Relaxed structures from a DFT study of an ordered monolayer of the carboxylic acid C12H24O2 (R-COOH → RCOO* + H*, R = undecyl, H* on a surface anion) on bare rutile TiO2(110)

They can include metastable forms, forms that only their symmetry keeps from distorting, and reference structures, such as a clean host or a free molecule. Many lattices were held, and may come from another functional. Learned potentials proposed many of the starting structures, and made any amorphous part.

A slab (24 C, 52 H, 30 O and 12 Ti atoms), relaxed in rev-vdW-DF2 with the first 18 atoms held:
118
Lattice="4.7614 3.4867 0 -3.8299 5.23 0 0 0 48" pbc="T T F"
H -3.136 5.734 1
H -0.756 7.477 1
H -0.01 4.998 1.433
H 2.371 6.741 1.433
O -1.346 6.812 1.391
O 1.035 8.555 1.391
O -1.915 2.615 2.001
O 0.466 4.358 2.001
Ti 0 0 3.27
Ti 2.381 1.743 3.27
O 0.441 1.895 3.27
Ti -0.725 3.487 3.27
O 2.821 3.639 3.27
O -1.89 5.078 3.27
Ti 1.656 5.23 3.27
O 0.491 6.821 3.27
O -1.915 2.615 4.538
O 0.466 4.358 4.538
O -3.798 5.221 5.307
O -1.431 6.957 5.307
O 2.428 4.199 6.531
Ti -0.233 7.835 6.533
O 0.038 2.45 6.553
Ti -1.898 2.605 6.551
Ti 0.487 4.343 6.636
O -1.455 4.498 6.571
Ti -2.615 6.091 6.564
O 0.925 6.242 6.55
O -1.423 6.978 7.86
O 0.94 8.701 7.868
O 0.517 4.345 8.547
O 2.841 6.073 8.539
O 0.452 1.89 9.783
O -1.857 5.056 9.768
Ti -3.785 5.216 9.812
Ti 1.692 5.215 9.824
Ti -1.422 6.965 9.799
Ti -0.768 3.418 9.912
O 2.857 3.617 9.933
O 0.505 6.819 9.925
O 0.463 4.341 11.118
O 2.854 6.081 11.097
O -1.683 6.789 11.818
O -3.493 5.427 11.868
H 0.387 4.644 12.086
C 1.232 0.91 12.438
H 2.668 5.604 12.593
O 0.486 4.924 13.606
O 2.733 5.31 13.58
C 1.203 1.078 13.94
H 0.55 1.958 14.111
C 1.6 4.94 14.152
H -1.607 6.583 14.257
H 0.635 8.29 14.325
H -2.462 4.269 14.631
C -3.155 5.122 14.744
H 2.399 3.575 15.539
C 1.787 4.495 15.58
H -0.117 3.498 15.796
H 2.418 5.242 16.095
C -3.307 5.489 16.223
H -0.126 1.152 16.305
C 0.493 4.239 16.342
H -0.109 5.164 16.371
H -2.323 5.796 16.632
H -0.057 7.482 16.637
H 1.578 7.003 17.106
C 0.879 7.86 17.095
H 1.369 2.822 17.72
C 0.774 3.754 17.762
H -1.114 2.751 18.094
H 1.412 4.497 18.282
H 3.735 3.933 18.52
C 0.591 8.294 18.533
C -0.482 3.513 18.593
H -1.086 4.439 18.626
H -0.943 6.818 18.919
H -3.233 5.167 19.003
H 0.678 6.326 19.429
C -0.014 7.188 19.399
H 0.44 2.136 19.981
C -0.168 3.06 20.017
H 2.724 5.525 20.402
H 0.468 3.824 20.507
H 2.801 3.261 20.796
C -0.331 7.633 20.827
C -1.407 2.818 20.875
H -2.022 3.737 20.898
H -1.857 6.148 21.213
H 0.594 8.009 21.306
H -0.233 5.666 21.72
C -0.931 6.524 21.692
H -0.462 1.476 22.285
C -1.069 2.402 22.305
H -0.424 3.178 22.761
H 1.842 4.864 22.761
H 1.877 2.585 23.099
C -1.249 6.962 23.123
C 2.466 5.674 23.188
H 1.839 6.585 23.168
H -2.768 5.475 23.499
H -0.326 7.342 23.604
H -1.141 4.984 23.979
C -1.839 5.84 23.978
C 2.816 5.336 24.637
H 3.431 4.416 24.664
H -1.31 2.655 25.054
H 0.953 4.352 25.115
H 0.982 1.873 25.445
C -2.136 6.262 25.416
C 1.592 5.154 25.532
H 0.983 6.077 25.499
H -1.217 6.587 25.931
H -2.573 5.435 26
H 2.542 3.897 27.038
C 1.952 4.826 26.98
H 2.556 5.632 27.428
H 1.054 4.692 27.603

A slab (24 C, 52 H, 30 O and 12 Ti atoms), relaxed in rev-vdW-DF2 with the first 18 atoms held:
118
Lattice="-6.2106 3.4867 0 -4.7614 -3.4867 0 0 0 48" pbc="T T F"
H -10.278 0.504 1
H -7.898 2.247 1
H -7.152 -0.232 1.433
H -4.771 1.511 1.433
O -8.488 1.582 1.391
O -6.107 3.325 1.391
O -6.676 -0.872 2.001
O -4.296 0.872 2.001
Ti -2.381 -1.743 3.27
O -4.321 -1.591 3.27
O -9.032 -0.152 3.27
Ti -5.486 0 3.27
Ti 0 0 3.27
O -1.94 0.152 3.27
O -6.651 1.591 3.27
Ti -3.105 1.743 3.27
O -6.676 -0.872 4.538
O -4.296 0.872 4.538
O -8.567 1.732 5.314
O -6.192 3.472 5.314
O -4.72 -1.031 6.541
O -2.338 0.709 6.538
Ti -9.76 0.865 6.541
Ti -4.275 0.862 6.549
Ti -6.66 -0.886 6.623
O -8.6 -0.732 6.553
O -6.216 1.016 6.563
Ti -7.371 2.606 6.574
O -10.955 -0.002 7.883
O -8.586 1.734 7.876
O -6.66 -0.89 8.541
O -4.246 0.86 8.52
Ti -5.427 0.05 9.799
Ti -0.006 0 9.842
O -1.928 0.145 9.818
O -6.629 1.563 9.776
Ti -8.576 1.695 9.813
O -4.297 -1.625 9.929
O -9.025 -0.16 9.924
Ti -3.077 1.707 9.892
O -4.285 0.863 11.041
O -6.636 -0.872 11.12
O -8.325 1.882 11.859
O -6.493 3.208 11.898
H -6.27 -0.838 12.064
H -4.198 1.053 12.476
C -7.417 2.535 12.48
O -5.604 -0.599 13.493
O -4.106 1.116 13.513
C -7.449 2.544 14.003
C -4.862 0.2 14.086
H -3.066 -2.075 14.311
H -1.67 0.041 14.278
H -7.821 0.429 14.323
H -6.399 2.58 14.344
C -8.23 1.395 14.668
C -4.769 0.216 15.584
H -6.457 -1.085 15.81
H -4.909 -1.905 15.889
H -3.707 0.308 15.869
H -5.24 1.155 15.928
C -5.435 -0.991 16.213
C -8.196 1.445 16.21
H -9.874 0.098 16.516
H -2.476 -1.118 16.57
H -8.3 -0.683 16.599
H -7.148 1.527 16.556
C -8.844 0.231 16.899
C -5.472 -0.912 17.728
H -2.351 1.191 17.922
H -5.524 -3.045 18.046
H -6.033 -0.012 18.039
H -4.448 -0.772 18.125
C -6.1 -2.151 18.347
C -8.888 0.311 18.434
H -3.245 -2.28 18.743
H -5.754 2.384 18.697
H -7.865 0.464 18.826
H -4.155 1.663 18.823
C -4.739 2.558 19.104
C -6.188 -2.081 19.865
H -3.042 -0.012 20.063
H -6.779 -1.195 20.157
H -1.44 -0.729 20.189
H -5.177 -1.91 20.281
C -2.033 0.154 20.487
C -4.825 2.639 20.634
H -10.179 0.038 20.925
H -6.439 1.21 20.867
H -4.834 0.503 20.996
H -8.576 -0.674 21.052
C -5.429 1.388 21.283
C -2.121 0.228 22.008
H -3.743 -1.18 22.225
H -2.711 1.116 22.296
H -8.356 1.581 22.34
H -1.109 0.4 22.422
C -2.73 -1.019 22.642
C -5.524 1.456 22.81
H -7.143 0.035 23.019
H -5.543 -0.683 23.123
H -6.119 2.337 23.108
H -4.517 1.623 23.238
C -6.131 0.197 23.435
C -2.808 -0.949 24.167
H -4.48 -2.295 24.413
H -3.369 -0.044 24.464
H -9.116 0.4 24.467
H -1.789 -0.808 24.576
C -3.45 -2.185 24.801
C -6.21 0.246 24.96
H -6.829 1.088 25.302
H -6.644 -0.679 25.374
H -5.212 0.376 25.407
C -3.481 -2.143 26.328
H -4.051 -1.274 26.693
H -10.159 0.438 26.746
H -8.674 1.416 26.746

A slab (24 C, 52 H, 30 O and 12 Ti atoms), relaxed in rev-vdW-DF2 with the first 18 atoms held:
118
Lattice="4.7614 3.4867 0 -3.8299 5.23 0 0 0 48" pbc="T T F"
H -3.136 5.734 1
H -0.756 7.477 1
H -0.01 4.998 1.433
H 2.371 6.741 1.433
O -1.346 6.812 1.391
O 1.035 8.555 1.391
O -1.915 2.615 2.001
O 0.466 4.358 2.001
Ti 0 0 3.27
Ti 2.381 1.743 3.27
O 0.441 1.895 3.27
Ti -0.725 3.487 3.27
O 2.821 3.639 3.27
O -1.89 5.078 3.27
Ti 1.656 5.23 3.27
O 0.491 6.821 3.27
O -1.915 2.615 4.538
O 0.466 4.358 4.538
O -3.794 5.216 5.31
O -1.425 6.95 5.309
O 0.048 2.452 6.538
O 2.423 4.191 6.519
Ti -0.231 7.834 6.542
Ti -1.888 2.601 6.628
Ti 0.493 4.346 6.555
O -1.452 4.495 6.579
Ti -2.612 6.091 6.561
O 0.927 6.239 6.561
O -1.425 6.98 7.869
O 0.93 8.714 7.87
O 0.527 4.325 8.53
O 2.873 6.038 8.546
O -1.851 5.035 9.732
O 0.473 1.878 9.817
Ti -3.785 5.222 9.815
Ti 1.651 5.194 9.831
Ti -1.409 6.954 9.812
Ti -0.664 3.49 9.884
O 0.528 6.806 9.883
O 2.87 3.597 9.977
O -1.884 2.609 11.126
O 0.483 4.348 11.066
O -1.598 6.643 11.83
O -3.429 5.319 11.868
H 2.754 5.892 12.118
C -2.416 5.859 12.43
H 0.816 4.112 12.473
O 0.943 3.858 13.476
O 2.498 5.518 13.63
H -1.404 4.617 13.77
C -2.078 5.493 13.86
C 1.835 4.583 14.117
H 0.862 7.897 14.239
H -1.467 6.311 14.279
C -3.252 5.133 14.77
H -0.028 0.809 14.946
H 2.671 3.226 15.451
C 2.04 4.128 15.535
H 0.141 3.112 15.697
H -2.173 3.635 15.879
C -2.784 4.527 16.102
H 2.641 4.886 16.061
C 0.78 3.764 16.316
H 0.191 4.674 16.529
H 0.118 6.989 16.5
H -2.11 5.24 16.618
C 0.835 7.631 17.049
H 4.104 3.31 17.332
H 1.709 2.133 17.367
C 1.147 3.053 17.614
H -0.762 2.088 17.886
H 1.807 5.977 18.058
H 1.845 3.681 18.202
C 1.263 6.901 18.326
C -0.047 2.687 18.482
H -0.651 5.954 18.673
H -0.59 3.605 18.775
H -2.775 4.038 18.884
C 0.09 6.547 19.245
H 0.874 0.978 19.425
H -0.434 7.476 19.54
C 0.351 1.905 19.729
H 3.193 4.459 20.048
H 0.997 4.835 20.213
H 1.092 2.491 20.308
C 0.484 5.77 20.503
C -0.826 1.553 20.629
H -1.45 4.861 20.83
H -1.343 2.482 20.933
H 1.228 6.354 21.078
C -0.702 5.438 21.409
H 1.013 8.547 21.563
H -1.21 6.375 21.701
C -0.423 0.765 21.871
H 2.417 3.332 22.224
H 0.333 1.343 22.438
H 0.163 3.707 22.39
C -0.336 4.653 22.671
C 3.165 3.921 22.788
H -2.291 3.786 22.952
H 2.653 4.858 23.073
H 0.408 5.223 23.259
C -1.549 4.349 23.549
H -2.043 5.3 23.816
H 0.209 7.43 23.772
C 3.562 3.159 24.051
H 1.614 2.315 24.439
H -0.764 2.6 24.598
H 4.336 3.731 24.601
C -1.232 3.571 24.824
C 2.388 2.885 24.987
H 1.914 3.845 25.265
H -2.147 3.375 25.409
H -0.536 4.128 25.471
H -0.562 6.391 25.989
C 2.797 2.125 26.246
H 3.528 2.703 26.836
H 1.933 1.913 26.896

A slab (24 C, 54 H, 43 O and 18 Ti atoms), relaxed in rev-vdW-DF2 with the first 27 atoms held:
139
Lattice="-8.5913 1.7433 0 1.4492 -6.9734 0 0 0 48" pbc="T T F"
H -6.449 -4.726 1
H -4.068 -2.983 1
H -1.687 -1.239 1
H -3.322 -5.462 1.433
H -0.941 -3.719 1.433
O -4.658 -3.648 1.391
O -2.277 -1.905 1.391
H -7.152 -0.232 1.433
O -8.488 1.582 1.391
O -0.466 -4.358 2.001
O -6.676 -0.872 2.001
O -4.296 0.872 2.001
O -5.202 -5.382 3.27
Ti -1.656 -5.23 3.27
O -2.821 -3.639 3.27
Ti -4.761 -3.487 3.27
Ti 0.725 -3.487 3.27
O -6.701 -3.335 3.27
O -0.441 -1.895 3.27
Ti -2.381 -1.743 3.27
O -4.321 -1.591 3.27
Ti -5.486 0 3.27
Ti 0 0 3.27
O -1.94 0.152 3.27
O -0.466 -4.358 4.538
O -6.676 -0.872 4.538
O -4.296 0.872 4.538
O -7.13 -5.228 5.313
O -4.748 -3.488 5.312
O -2.37 -1.74 5.311
Ti -5.942 -4.345 6.537
O -2.395 -4.208 6.54
O -0.015 -2.459 6.532
Ti -1.181 -0.884 6.539
O -6.228 1.02 6.54
O -0.895 -6.253 6.568
Ti -0.463 -4.364 6.604
O -7.104 -2.769 6.558
Ti -3.558 -2.618 6.566
O -4.73 -1.029 6.562
Ti -6.669 -0.86 6.579
Ti -4.291 0.871 6.61
O -4.737 -3.508 7.868
O -2.36 -1.752 7.865
O -8.57 1.731 7.887
O -2.866 -6.077 8.536
O -0.463 -4.309 8.535
O -6.704 -0.841 8.533
Ti 1.439 -6.944 9.796
O -2.795 -3.631 9.811
Ti -4.764 -3.481 9.81
O -6.683 -3.294 9.841
Ti -7.853 -1.699 9.763
Ti -2.387 -1.714 9.812
O -4.342 -1.572 9.769
O -1.956 0.158 9.83
Ti -1.734 -5.229 9.904
O -5.227 -5.351 9.961
O -0.456 -1.876 9.969
Ti -5.439 0.022 9.951
O -2.839 -6.094 11.085
O -6.7 -0.851 11.119
O -0.399 -4.424 11.15
H 0.119 -5.091 11.671
O -4.516 -3.232 11.838
O -2.693 -1.886 11.828
O 1.239 -6.676 11.862
H -7.173 -0.252 11.912
C -3.653 -2.491 12.425
C -8.395 1.461 12.934
O -7.667 0.426 12.975
H -5.241 -0.629 13.596
H -3.557 -0.102 13.614
H -0.208 -5.113 13.773
H -7.107 -2.841 13.786
C -3.806 -2.233 13.9
C -4.275 -0.781 14.109
C 1.216 -6.685 14.269
C 0.753 -5.23 14.308
H -4.526 -2.95 14.325
H -2.825 -2.384 14.386
H -1.034 -0.379 14.644
H -6.527 -5.093 14.959
H -4.308 -5.725 15.239
H -2.6 -5.271 15.284
H -0.806 -3.146 15.412
H -7.703 -0.91 15.401
C -4.415 -0.409 15.583
C -3.357 -5.916 15.774
C 0.587 -4.768 15.757
C 0.165 -3.31 15.921
H -5.17 -1.06 16.065
H -3.46 -0.606 16.111
H -0.148 -5.423 16.267
H -7.046 -3.18 16.294
H -4.812 -3.828 16.929
H -3.094 -3.41 16.951
H -1.289 -1.232 17.108
H -8.167 0.945 17.113
C -3.494 -5.516 17.243
C -3.855 -4.046 17.446
C 0.052 -2.908 17.393
C -0.324 -1.444 17.611
H -5.708 0.819 17.728
H -2.543 -5.733 17.769
H -0.691 -3.559 17.896
H -7.573 -1.369 17.897
H -5.292 -1.957 18.577
H -3.576 -1.537 18.577
H -7.185 -4.172 18.728
H -0.308 -6.339 18.77
C -3.973 -3.636 18.915
C -4.333 -2.161 19.093
C -0.426 -1.04 19.083
C 0.664 -6.539 19.265
H -4.734 -4.267 19.415
H -3.015 -3.847 19.432
H -1.18 -1.673 19.592
H -8.053 0.494 19.589
H -5.769 -0.055 20.157
H -4.058 0.377 20.168
H -7.641 -2.253 20.308
H -0.758 -4.433 20.374
C -4.443 -1.714 20.551
C 0.589 -6.086 20.722
C -4.816 -0.237 20.69
C 0.217 -4.609 20.866
H -5.196 -2.336 21.072
H -3.481 -1.901 21.068
H -7.026 -4.526 21.215
H -1.598 0.266 21.266
C -4.946 0.23 22.139
H -3.758 -5.674 22.196
C 0.152 -4.137 22.317
H -0.108 -3.068 22.383
H -5.727 -0.337 22.671
H -4 0.087 22.688
H -7.47 -2.535 22.824
H -0.605 -4.702 22.885

A slab (24 C, 54 H, 43 O and 18 Ti atoms), relaxed in rev-vdW-DF2 with the first 27 atoms held:
139
Lattice="-8.5913 1.7433 0 1.4492 -6.9734 0 0 0 48" pbc="T T F"
H -6.449 -4.726 1
H -4.068 -2.983 1
H -1.687 -1.239 1
H -3.322 -5.462 1.433
H -0.941 -3.719 1.433
O -4.658 -3.648 1.391
O -2.277 -1.905 1.391
H -7.152 -0.232 1.433
O -8.488 1.582 1.391
O -0.466 -4.358 2.001
O -6.676 -0.872 2.001
O -4.296 0.872 2.001
O -5.202 -5.382 3.27
Ti -1.656 -5.23 3.27
O -2.821 -3.639 3.27
Ti -4.761 -3.487 3.27
Ti 0.725 -3.487 3.27
O -6.701 -3.335 3.27
O -0.441 -1.895 3.27
Ti -2.381 -1.743 3.27
O -4.321 -1.591 3.27
Ti -5.486 0 3.27
Ti 0 0 3.27
O -1.94 0.152 3.27
O -0.466 -4.358 4.538
O -6.676 -0.872 4.538
O -4.296 0.872 4.538
O -4.737 -3.498 5.313
O -2.36 -1.756 5.315
O -8.565 1.727 5.309
O -0.887 -6.267 6.54
O -7.104 -2.788 6.542
Ti -3.556 -2.628 6.54
O -4.714 -1.036 6.545
Ti -1.153 -0.882 6.521
Ti -5.925 -4.361 6.559
Ti -0.453 -4.375 6.586
O -2.391 -4.216 6.559
O -0.014 -2.475 6.558
Ti -6.656 -0.882 6.632
Ti -4.275 0.858 6.615
O -6.218 1.015 6.569
O -4.74 -3.493 7.865
O -2.364 -1.751 7.894
O -8.583 1.732 7.861
O -0.465 -4.365 8.538
O -6.656 -0.914 8.532
O -4.242 0.842 8.545
O -5.169 -5.421 9.743
Ti 0.729 -3.582 9.787
Ti -4.716 -3.518 9.806
O -6.683 -3.347 9.829
Ti -2.36 -1.738 9.779
Ti -8.542 1.697 9.779
O -2.808 -3.634 9.927
O -0.425 -1.898 9.913
O -4.326 -1.63 9.9
Ti -5.385 0.025 9.879
O -1.889 0.143 9.918
Ti -1.634 -5.263 10.012
O -0.43 -4.34 11.103
O -4.309 0.869 11.097
O -6.697 -0.85 11.158
O -4.982 -3.744 11.834
H -7.179 -0.24 11.753
O -6.769 -5.144 11.865
O -2.441 -1.651 11.896
H -0.905 -3.576 12.21
C -5.921 -4.366 12.436
C -2.024 -2.093 12.984
O -1.178 -3.085 13.116
H -7.443 -2.461 13.533
H -5.75 -1.972 13.642
H -3.812 0.073 13.621
H -0.688 -6.407 13.858
C -6.072 -4.094 13.911
C -6.511 -2.629 14.1
H -6.813 -4.788 14.34
C -2.5 -1.527 14.292
C -2.94 -0.063 14.285
H -5.1 -4.264 14.408
H -3.341 -2.175 14.612
H -1.703 -1.695 15.036
H -8.032 -0.585 15.119
H -3.117 -4.931 15.284
H -6.331 -0.137 15.312
H -1.419 -4.484 15.455
C -6.731 -2.25 15.561
C -7.13 -0.783 15.729
C -3.254 0.374 15.718
C -2.206 -5.135 15.881
H -7.516 -2.896 16
H -5.81 -2.451 16.145
H -4.055 -0.272 16.13
H -2.365 0.182 16.354
H -0.093 -0.453 16.775
H -5.53 -5.257 16.965
H -3.744 -3.074 16.981
H -2.036 -2.656 17.159
C -7.392 -0.398 17.185
C -2.451 -4.769 17.347
C -7.779 1.068 17.375
C -2.833 -3.307 17.568
H 0.399 -2.788 17.594
H -3.241 -5.424 17.763
H -6.49 -0.618 17.789
H -1.537 -4.997 17.932
H 0.721 -5.579 18.384
H -6.166 -3.415 18.576
H -4.388 -1.268 18.63
H -2.683 -0.826 18.759
C -8.04 1.454 18.833
C -6.972 -4.049 18.997
C -3.073 -2.936 19.032
C -3.465 -1.47 19.21
H -0.253 -0.93 19.247
H -7.138 1.237 19.439
H -3.865 -3.586 19.456
H -2.159 -3.149 19.622
H 0.105 -3.689 19.902
H -6.792 -1.531 20.162
H -5.017 0.584 20.201
H -1.876 -5.916 20.35
C -7.242 -3.625 20.441
C -7.62 -2.148 20.56
C -3.684 -1.051 20.663
C -4.103 0.414 20.802
H 0.537 -5.992 20.863
H -6.347 -3.829 21.062
H -4.456 -1.7 21.122
H -2.755 -1.226 21.242
C 0.643 -3.454 21.985
H 0.383 -2.384 22.03
C -4.355 0.843 22.246
H -3.197 -5.069 22.307
H -0.211 -4.024 22.388
H -7.092 -1.876 22.66
H -5.163 0.247 22.701
H -2.003 -6.267 22.864

A slab (24 C, 54 H, 43 O and 18 Ti atoms), relaxed in rev-vdW-DF2 with the first 27 atoms held:
139
Lattice="7.142 5.2301 0 -3.8299 5.23 0 0 0 48" pbc="T T F"
H -3.136 5.734 1
H -0.756 7.477 1
H 1.625 9.221 1
H -0.01 4.998 1.433
H 2.371 6.741 1.433
O -1.346 6.812 1.391
H 4.751 8.485 1.433
O 1.035 8.555 1.391
O 3.415 10.299 1.391
O -1.915 2.615 2.001
O 0.466 4.358 2.001
O 2.846 6.102 2.001
Ti 0 0 3.27
Ti 2.381 1.743 3.27
O 0.441 1.895 3.27
Ti -0.725 3.487 3.27
Ti 4.761 3.487 3.27
O 2.821 3.639 3.27
O -1.89 5.078 3.27
Ti 1.656 5.23 3.27
O 5.202 5.382 3.27
O 0.491 6.821 3.27
Ti 4.037 6.973 3.27
O 2.871 8.565 3.27
O -1.915 2.615 4.538
O 0.466 4.358 4.538
O 2.846 6.102 4.538
O -3.813 5.219 5.314
O -1.431 6.963 5.3
O 0.957 8.715 5.305
O 0.037 2.456 6.539
O -1.464 4.502 6.547
Ti -0.238 7.839 6.507
Ti -1.908 2.608 6.58
O 2.422 4.202 6.552
Ti 0.478 4.354 6.578
O 4.802 5.945 6.55
Ti -2.636 6.09 6.56
Ti 2.862 6.094 6.613
O 0.923 6.246 6.554
O 3.307 7.992 6.554
Ti 2.149 9.59 6.576
O -1.439 6.968 7.844
O -3.813 5.234 7.89
O 0.958 8.697 7.853
O 0.453 4.348 8.527
O 2.878 6.119 8.545
O -1.905 2.612 8.551
Ti -0.748 3.499 9.732
O 2.829 3.658 9.731
Ti 2.388 1.773 9.756
Ti 4.765 3.501 9.777
O 0.493 6.786 9.795
O 0.467 1.897 9.891
O -1.851 5.089 9.893
Ti -3.813 5.226 9.888
Ti 1.713 5.291 9.867
O 5.206 5.36 9.879
O 2.879 8.561 9.897
Ti 4.005 6.951 10.001
O -1.861 2.602 11.141
O 2.846 6.072 11.097
O 0.508 4.303 11.151
O -0.002 0.002 11.837
O 2.605 2.046 11.821
H 0.921 3.65 11.755
O 0.679 8.51 11.805
H -1.351 2.217 11.987
C -0.22 7.832 12.406
C 0.053 0.667 12.941
O -0.546 1.763 13.12
H 0.24 5.486 13.424
H -1.927 5.164 13.617
H 3.594 8.472 13.588
H 1.736 6.365 13.753
C -0.061 7.586 13.878
C -2.945 5.275 14.031
C 0.688 6.252 14.083
H 2.771 2.294 14.339
H 4.328 3.187 14.336
C 3.7 9.121 14.475
H 0.927 0.738 14.885
H 2.695 9.215 14.931
H -1.473 3.19 14.995
H 0.88 3.689 15.045
H 4.122 6.441 15.087
H 2.379 4.522 15.497
C 0.619 5.777 15.531
C 4.675 8.494 15.473
C 1.306 4.431 15.749
H -0.441 5.696 15.838
C 4.262 7.107 15.961
H 1.071 6.537 16.197
H -2.349 3.938 16.346
H 6.261 6.402 16.376
H 3.28 7.165 16.472
H 4.694 4.43 16.628
H 1.433 1.821 16.749
C 5.294 6.492 16.908
H 2.921 2.672 17.184
C 1.154 3.92 17.181
C 1.848 2.585 17.436
H 0.079 3.828 17.424
C 4.892 5.127 17.467
H 5.477 7.189 17.752
H 3.066 9.63 17.829
H 1.558 4.678 17.879
H 3.933 5.222 18.014
H 1.483 7.694 18.166
C 5.948 4.519 18.39
H -1.876 5.219 18.432
H -0.375 6.053 18.846
C 1.704 2.089 18.875
C 1.713 8.402 18.987
H 0.63 2.01 19.131
C -1.444 5.975 19.117
H 6.171 5.231 19.209
H 3.722 7.67 19.314
H 2.128 2.845 19.566
H 0.771 8.521 19.558
H 2.126 5.749 19.663
C 2.784 7.792 19.891
H -1.314 3.382 20.084
H 0.189 4.216 20.483
C 2.382 6.442 20.486
C -1.563 5.473 20.555
H 3.02 8.499 20.71
C -0.874 4.127 20.774
H -2.633 5.391 20.831
H 4.404 5.676 20.782
H 1.455 6.564 21.077
H -1.129 6.226 21.243
C 3.473 5.817 21.356
H 3.167 4.833 21.746
C -0.971 3.619 22.21
H 3.712 6.461 22.219
H -0.475 2.643 22.33
H -2.023 3.501 22.52
H -0.497 4.325 22.912

A slab (12 C, 28 H, 28 O and 12 Ti atoms), relaxed in rev-vdW-DF2 with the first 18 atoms held:
80
Lattice="4.7614 3.4867 0 -3.8299 5.23 0 0 0 48" pbc="T T F"
H -3.136 5.734 1
H -0.756 7.477 1
H -0.01 4.998 1.433
H 2.371 6.741 1.433
O -1.346 6.812 1.391
O 1.035 8.555 1.391
O -1.915 2.615 2.001
O 0.466 4.358 2.001
Ti 0 0 3.27
Ti 2.381 1.743 3.27
O 0.441 1.895 3.27
Ti -0.725 3.487 3.27
O 2.821 3.639 3.27
O -1.89 5.078 3.27
Ti 1.656 5.23 3.27
O 0.491 6.821 3.27
O -1.915 2.615 4.538
O 0.466 4.358 4.538
O -3.824 5.228 5.312
O -1.427 6.978 5.313
Ti -1.906 2.619 6.545
O -1.467 4.508 6.535
Ti -2.622 6.104 6.535
O 0.031 2.456 6.557
O 2.424 4.208 6.582
O 0.92 6.257 6.565
Ti -0.242 7.848 6.552
Ti 0.471 4.356 6.684
O -3.787 5.219 7.875
O -1.449 6.962 7.869
O -1.898 2.667 8.545
O 0.425 4.371 8.556
O 2.825 3.676 9.728
Ti -0.01 0.053 9.793
Ti 2.398 1.771 9.789
Ti 1.698 5.3 9.841
O 0.477 6.811 9.835
O 0.449 1.904 9.924
Ti -0.806 3.483 9.943
O -1.878 5.118 9.987
O 2.832 6.08 11.076
O 0.529 4.317 11.198
O 2.543 2.149 11.846
O 4.47 3.342 11.816
H 0.999 3.662 11.758
C 3.5 2.786 12.424
H -2.534 3.582 13.602
C 3.425 2.926 13.923
H 0.434 0.653 14.094
H 2.679 3.725 14.11
H -0.846 7.228 14.321
C -2.828 3.867 14.63
C 0.917 8.497 14.6
H -0.176 2.79 14.752
H -1.084 5.105 14.934
H 1.465 6.46 15.089
C -1.6 4.27 15.447
H 4.533 3.576 15.638
C -0.597 3.151 15.71
H 1.901 1.997 16.152
H -1.126 2.287 16.158
H 1.105 4.409 16.163
H -1.939 4.674 16.421
C 0.529 3.594 16.647
C 1.486 2.477 17.055
H 0.266 6.759 17.248
H 3.114 3.835 17.47
H 0.918 1.685 17.581
H 0.085 4.042 17.557
C 2.632 2.959 17.945
C -0.135 7.124 18.213
H 2.537 6.257 18.321
H -3.305 5.041 18.603
H -0.602 6.244 18.698
H 2.224 3.327 18.906
C 1.021 7.629 19.078
C 2.117 6.584 19.286
H 1.721 5.688 19.793
H -1.816 3.491 19.897
H 0.628 7.963 20.056

A slab (12 C, 28 H, 28 O and 12 Ti atoms), relaxed in rev-vdW-DF2 with the first 18 atoms held:
80
Lattice="-6.2106 3.4867 0 -4.7614 -3.4867 0 0 0 48" pbc="T T F"
H -10.278 0.504 1
H -7.898 2.247 1
H -7.152 -0.232 1.433
H -4.771 1.511 1.433
O -8.488 1.582 1.391
O -6.107 3.325 1.391
O -6.676 -0.872 2.001
O -4.296 0.872 2.001
Ti -2.381 -1.743 3.27
O -4.321 -1.591 3.27
O -9.032 -0.152 3.27
Ti -5.486 0 3.27
Ti 0 0 3.27
O -1.94 0.152 3.27
O -6.651 1.591 3.27
Ti -3.105 1.743 3.27
O -6.676 -0.872 4.538
O -4.296 0.872 4.538
O -8.562 1.729 5.312
O -6.19 3.472 5.313
O -4.713 -1.032 6.544
O -2.343 0.7 6.547
Ti -9.752 0.863 6.532
Ti -4.274 0.86 6.542
O -8.602 -0.733 6.569
O -6.217 1.016 6.575
Ti -7.369 2.606 6.556
Ti -6.653 -0.888 6.682
O -10.953 0.002 7.874
O -8.587 1.737 7.872
O -4.269 0.849 8.542
O -6.643 -0.915 8.555
Ti -10.95 -0.01 9.8
O -1.92 0.146 9.833
O -6.62 1.556 9.764
Ti -8.545 1.695 9.789
O -4.303 -1.627 9.947
O -9.014 -0.157 9.925
Ti -5.4 0.019 9.893
Ti -3.119 1.651 9.886
O -4.283 0.862 11.075
O -6.694 -0.845 11.197
H -7.183 -0.242 11.795
O -8.234 1.834 11.827
O -6.464 3.255 11.853
C -7.386 2.595 12.429
H -4.962 -1.568 13.58
C -1.33 -0.814 13.925
H -2.364 -0.466 14.098
H -7.522 1.628 14.291
H -10.275 -0.214 14.371
C -5.291 -1.923 14.573
H -6.37 -1.681 14.654
C -0.33 0.047 14.685
H -4.251 0.698 14.683
H -3.465 -1.537 15.657
C -4.522 -1.211 15.688
C -4.576 0.316 15.672
H -0.408 -0.233 15.752
H -5.625 0.65 15.794
H -8.211 -0.596 15.911
H -2.659 0.607 16.632
H -4.903 -1.566 16.666
C -3.71 0.924 16.78
C -8.533 -1.039 16.875
H -9.584 -0.725 17.013
H -7.474 1.509 17.129
H -4.016 0.488 17.752
H -6.631 -0.762 17.876
C -7.687 -0.458 18.008
C -7.767 1.067 18.103
H -0.468 0.166 18.34
H -8.82 1.37 18.266
H -8.012 -0.901 18.97
H -5.84 1.358 19.035
C -6.89 1.66 19.207
C -0.77 -0.303 19.292
H -1.802 0.023 19.504
H -4.88 -3.386 20.083
H -7.18 1.216 20.177
